r²SCAN run on Ni9SnGe2 (space group P4/mmm) finished: maximum ρλ over the transport axes = 39.4 ×10⁻¹⁶ Ω m², current spin polarisation P = 8 %
r²SCAN run on SrPd3In3 (space group P63/m) finished: maximum ρλ over the transport axes = 52.2 ×10⁻¹⁶ Ω m²
r²SCAN run on SrRh2Ga9 (space group P6/mmm) finished: maximum ρλ over the transport axes = 38.8 ×10⁻¹⁶ Ω m²
r²SCAN run on Ca2YPtO6 (space group P21/c) finished: maximum ρλ over the transport axes = 73.6 ×10⁻¹⁶ Ω m², current spin polarisation P = -100 %
r²SCAN run on Sr2MgCu3Sn4 (space group P-4m2) finished: maximum ρλ over the transport axes = 30.5 ×10⁻¹⁶ Ω m²
r²SCAN+rVV10 run on Ca4Au2Bi5 (space group P2/m) finished: maximum ρλ over the transport axes = 39.3 ×10⁻¹⁶ Ω m²
r²SCAN run on YAg5Al2 (space group Immm) finished: maximum ρλ over the transport axes = 16.2 ×10⁻¹⁶ Ω m²
r²SCAN run on Y4Sc3 (space group R-3) finished: maximum ρλ over the transport axes = 37.8 ×10⁻¹⁶ Ω m², current spin polarisation P = 12 %
r²SCAN run on Hf3PdPt12 (space group P4/mmm) finished: maximum ρλ over the transport axes = 37.7 ×10⁻¹⁶ Ω m²
r²SCAN run on Ca2Pd2Sn (space group Immm) finished: maximum ρλ over the transport axes = 38.6 ×10⁻¹⁶ Ω m²
r²SCAN run on Hf2Co2Pt2ZnAl (space group P-4m2) finished: maximum ρλ over the transport axes = 23.0 ×10⁻¹⁶ Ω m²
r²SCAN run on MgCu2Zn2 (space group R-3m) finished: maximum ρλ over the transport axes = 12.0 ×10⁻¹⁶ Ω m²
r²SCAN run on YZrIr (space group Pnma) finished: maximum ρλ over the transport axes = 29.8 ×10⁻¹⁶ Ω m²
r²SCAN run on V4Rh5 (space group I4/mmm) finished: maximum ρλ over the transport axes = 20.4 ×10⁻¹⁶ Ω m²
r²SCAN run on PtCu2Au (space group Pmmm) finished: maximum ρλ over the transport axes = 11.8 ×10⁻¹⁶ Ω m²
r²SCAN run on Pd6CuGa5 (space group P2/m) finished: maximum ρλ over the transport axes = 9.39 ×10⁻¹⁶ Ω m²
r²SCAN run on Sc11Ir4Ga9 (space group Cmmm) finished: maximum ρλ over the transport axes = 48.9 ×10⁻¹⁶ Ω m²
r²SCAN run on Sm-type Dy finished: maximum ρλ over the transport axes = 48.8 ×10⁻¹⁶ Ω m²
r²SCAN+rVV10 run on Cr2TiSe6 (space group C2/m) finished: maximum ρλ over the transport axes = 64.5 ×10⁻¹⁶ Ω m², current spin polarisation P = -19 %
r²SCAN run on CrPt2Zn (space group I4/mmm) finished: maximum ρλ over the transport axes = 24.9 ×10⁻¹⁶ Ω m²
r²SCAN run on Y2ScRu5B2 (space group P4/mbm) finished: maximum ρλ over the transport axes = 21.6 ×10⁻¹⁶ Ω m²
r²SCAN run on Mg2Ag2Zn3 (space group C2/m) finished: maximum ρλ over the transport axes = 13.6 ×10⁻¹⁶ Ω m²
r²SCAN+rVV10 run on La5Si2As2 (space group Cmce) finished: maximum ρλ over the transport axes = 44.0 ×10⁻¹⁶ Ω m², current spin polarisation P = 40 %
r²SCAN run on NbAgAu (space group P4/nmm) finished: maximum ρλ over the transport axes = 22.4 ×10⁻¹⁶ Ω m²